At the SCAN level, CaCd3 (Pm-3m) (remark: doubtful) shows a near-Fermi-level density of states (DOS, window half-width ≈ 0.4 eV) of 0.487 states/eV per atom.

At the DFT-PBEsol level, MoCo2 (Fd-3m) shows a near-Fermi-level density of states (DOS, window half-width ≈ 0.4 eV) of 1.605 states/eV per atom, a degree of spin polarisation around EF of -12.95 % and a maximum local spin moment of 0.456 Bohr magnetons.

According to WC, BaAlSi (P-6m2) has a near-Fermi-level density of states (DOS, window half-width ≈ 0.4 eV) of 0.543 states/eV per atom.

According to DFT-PBEsol, the point defect Ga_Co in A15 V3Co (12.5% Ga substitution) has a near-Fermi-level density of states (DOS, window half-width ≈ 0.4 eV) of 1.046 states/eV per atom.

At the GFN1-xTB (tight binding) level, a zinc atom occupying a boron lattice site (site 3 of 5) in GaB<sub>5</sub>P<sub>3</sub>As<sub>3</sub> (P3m1) (1 in 15) shows a near-Fermi-level density of states (DOS, window half-width ≈ 0.4 eV) of 0.076 states/eV per atom.

At the PW91 level, the point defect O_N (next to 3 Nb, 2 Ta and 1 Zr) in ZrTa2Nb3N6 (Amm2) (16.7% O substitution) shows a near-Fermi-level density of states (DOS, window half-width ≈ 0.4 eV) of 0.234 states/eV per atom.

At the DFT-r2SCAN level, the point defect Ta_Hf (next to 6 Te) in HfSeTe (P-6m2) (25% Ta substitution) shows a near-Fermi-level density of states (DOS, window half-width ≈ 0.4 eV) of 0.426 states/eV per atom.

At the DFT (LDA) level, the point defect Li_Cu (next to 2 Au and 6 Bi) in AuCu2Bi3 (P-3m1) (25% Li substitution) shows a near-Fermi-level density of states (DOS, window half-width ≈ 0.4 eV) of 0.430 states/eV per atom.